According to HSE06, N on O's site in amorphous In-Ga-Zn oxide (In:Ga:Zn = 2:3:1) (at an O site originally bonded to Ga at 1.86 Å, Zn at 2.05 Å, In at 2.10 Å, In at 2.30 Å, Fermi level at the conduction band minimum, against ½N2 and ½O2) (remark: a learned potential made the glass; not checked against measurements, and a related check on crystals missed; a single hole may be bound too weakly; one site in one model) has a formation energy (charge 0) of 5.02 eV.
At the r2SCAN+rVV10//rev-vdW-DF2 level, Si₂ on Mo(110) (remark: the same calculation in rev-vdW-DF2 missed its lab check) shows a formation energy (against SiH4(g) and H2(g)) of -2.48 eV.
According to HSE06, F at an interstitial site in a-Ga₂O₃ (fluoride site at q = -1, F–Ga bond lengths 2.07 and 2.18 Å, Fermi level at the CBM, referenced to ½F₂) (remark: a learned potential made the glass; not checked against measurements; one site in one model) has a formation energy (charge -1) of -3.50 eV.
At the r2SCAN+rVV10//rev-vdW-DF2 level, H adatom on Rh(111) precovered with 12.7 H atoms per nm² (lateral cell area: 1.57 nm²) (remark: the same calculation in rev-vdW-DF2 missed its lab check on clean surfaces; the slab's lower magnetic state isn't used) shows a formation energy (against H2(g)) of -0.59 eV.
According to HISS, F occupying the oxygen site in amorphous 3:2:1 In-Ga-Zn oxide (O site with Ga–O = 1.84 Å and In–O = 2.08, 2.11 Å before defect formation, EF = E_CBM, chemical potentials from ½F₂ and ½O₂) (remark: a learned potential made the glass; not checked against measurements; one site in one model) has a formation energy (charge +1) of -0.74 eV.
At the RPBE//rev-vdW-DF2 level, SiOC(CH₃)(CHC(CH₃)(O)) on the (101̄1) surface of ruthenium (remark: the same calculation in rev-vdW-DF2 missed its lab check) shows a formation energy (against CH4(g), H2O(g), SiH4(g) and H2(g)) of 4.38 eV.
At the r2SCAN level, interstitial molecular N₂ in amorphous In-Ga-Zn-O with In:Ga:Zn of 3:1:2 (next to a void, where at charge 0 it settles as molecular N₂, one N forming a 2.48 Å bond to Zn and the other lacking metal bonds, Fermi level at the bottom of the conduction band, N₂ gas as the reference state) (remark: a learned potential made the glass; not checked against measurements; without dispersion; one site in one model; includes a lasting rearrangement of the glass) shows a formation energy (charge 0) of 1.69 eV.
According to RPBE//rev-vdW-DF2, Hf(N(CH3)2)2(NH3) adsorbed on Hf/N-terminated HfN(100) (remark: the same calculation in rev-vdW-DF2 missed its lab check; the program warned about an electronic state) has a formation energy (against Hf(s), CH4(g), NH3(g) and H2(g)) of 3.26 eV.
At the r2SCAN+rVV10//rev-vdW-DF2 level, SiHI adsorbed on Si-terminated C54-TiSi2(111) (remark: the same calculation in rev-vdW-DF2 missed its lab check) shows a formation energy (against SiH4(g), HI(g) and H2(g)) of -1.39 eV.
According to r2SCAN+rVV10//rev-vdW-DF2, cyclo[CH₂CH₂CH₂CH₂CH]* on Si-terminated IrSi(011) (lattice axes b < a < c) (remark: the same calculation in rev-vdW-DF2 missed its lab check) has a formation energy (against CH4(g) and H2(g)) of 3.19 eV.
According to RPBE//rev-vdW-DF2, CH₂ on W(110) (remark: the same calculation in rev-vdW-DF2 missed its lab check) has a formation energy (against CH4(g) and H2(g)) of 0.52 eV.
According to RPBE//rev-vdW-DF2, Sc(CH3C(CH2)CH3)Cp2 adsorbed on Al/Sc-terminated Al3Sc(111) (remark: the same calculation in rev-vdW-DF2 missed its lab check; some starts fell apart, so it may be short-lived) has a formation energy (against Sc(s), CH4(g) and H2(g)) of 14.88 eV.
At the rev-vdW-DF2 level, cyclo[CCCHCHCH]* on Si-terminated PtSi(011) (lattice axes b < a < c) (remark: this method missed its lab check) shows a formation energy (against CH4(g) and H2(g)) of 6.05 eV.
At the HSE06 level, interstitial O in loosely packed, low-density amorphous InGaZnO₄ (5.53 g/cm³) (at a site where it rests at charge 0 as a peroxide ion, with O bonded to Zn at 2.00 Å, In at 2.12 Å, Zn at 2.35 Å, In at 2.64 Å, and O bonded to In at 2.09 Å, Fermi level at the conduction band minimum, against ½O2) (remark: a learned potential made the glass; not checked against measurements, and a related check on crystals missed; one site in one model) shows a formation energy (charge 0) of 1.09 eV and a formation energy (charge -2) of -1.96 eV.
At the HSE06 (relaxed in HSE06) level, F occupying the oxygen site in amorphous 1:3:2 In-Ga-Zn oxide (EF = EC, relative to ½F₂ and ½O₂, O site bonded in the pristine host to Ga at 1.86, 1.87 and 2.19 Å and In at 2.30 Å) (remark: a learned potential made the glass; not checked against measurements; one site in one model; the ion has left its site, so it's more like an interstitial near a neutral vacancy) shows a formation energy (charge -1) of 0.04 eV.
According to HISS, H_i defect in amorphous In-Ga-Zn oxide, cation ratio In:Ga:Zn = 10:1:1 (averaged over sites, EF = CBM, ½H₂ reference) (remark: a learned potential made the glass; not checked against measurements) has a formation energy (charge +1) of -0.98 eV and a formation energy (charge -1, counting only the hydride at -1) of 0.97 eV.
According to RPBE//rev-vdW-DF2, Mo(HCl)(NH2)Cl adsorbed on Mo/N-terminated β-Mo2N(001) (remark: the same calculation in rev-vdW-DF2 missed its lab check; some starts fell apart, so it may be short-lived) has a formation energy (against Mo(s), HCl(g), NH3(g) and H2(g)) of -1.21 eV.
At the r2SCAN level, N occupying the oxygen site in amorphous 2:1:1 In-Ga-Zn oxide (O site, host distances d(O–Ga) = 1.86, 1.88 Å, d(O–Zn) = 2.10 Å, d(O–In) = 2.14 Å, EF = E_CBM, μ = ½E(N₂) and ½E(O₂)) (remark: a learned potential made the glass; not checked against measurements, and a related check on crystals missed; a single hole may be bound too weakly; one site in one model) shows a formation energy (charge 0) of 4.84 eV.
At the r2SCAN level, N occupying the oxygen site in amorphous 1:4:1 In-Ga-Zn oxide (O site with Ga, Zn and In neighbors at 1.82, 1.96 and 2.08 Å in the pristine host, Fermi level at the CBM, relative to ½N₂ and ½O₂) (remark: a learned potential made the glass; not checked against measurements, and a related check on crystals missed; one site in one model) shows a formation energy (charge +1) of 5.96 eV and a formation energy (charge -1) of 4.23 eV.
According to DD-PBE0, F occupying the oxygen site in amorphous 2:2:1 In-Ga-Zn oxide (O site with Ga, Zn and In neighbors at 1.83, 1.99 and 2.18 Å in the pristine host, Fermi level at the CBM, relative to ½F₂ and ½O₂) (remark: a learned potential made the glass; not checked against measurements; one site in one model) has a formation energy (charge +1) of -0.93 eV and a formation energy (charge -1) of 0.23 eV.
At the optB88-vdW//rev-vdW-DF2 level, CH₂CHCHCCHCH on Cu(111) (remark: the same calculation in rev-vdW-DF2 missed its lab check) shows a formation energy (against CH4(g) and H2(g)) of 7.61 eV.
According to rev-vdW-DF2, Ti(N(CH3)2)2(HCl)(NH)Cl adsorbed on N/Ti-terminated TiN(100) (remark: this method missed its lab check) has a formation energy (against Ti(s), CH4(g), NH3(g), HCl(g) and H2(g)) of -2.63 eV.
At the HSE06 level, interstitial H near the interface of Al2O3 on 4H-SiC(0001) (3.7 Å into the amorphous Al2O3 from interface 1, the Si face, (0001), of 4H-SiC against Al2O3, bonded to 1 O at charge +1, bonded to 2 Al at charge -1, Fermi level at the VBM of 4H-SiC, against H2 molecules) (remark: one site in one model; not checked against measurements) shows a formation energy (charge 0) of 2.34 eV.
According to rev-vdW-DF2, (CH₃)₃CN adsorbed on the silicon-terminated (112) face of tetragonal MoSi₂ already covered with 7.3 nitrogen atoms per square nanometer (lateral cell area: 1.24 nm²) (remark: this method missed its lab check on clean surfaces; the surface itself rearranges; an adsorbed state may be short-lived; the layer has a lower arrangement that the search missed; may include a further rebuilding of the surface) has a formation energy (against CH4(g), NH3(g) and H2(g)) of 2.27 eV and a change in adsorption energy from the clean surface (positive if weaker) of 0.57 eV.